Computed values

When the (0001) surface plane of indium vanadium telluride In2VTe4 (P-3m1, #164) (Te termination above In) is calculated with r2SCAN+rVV10, the calculated band gap energy at the crystal face is 0.54 eV.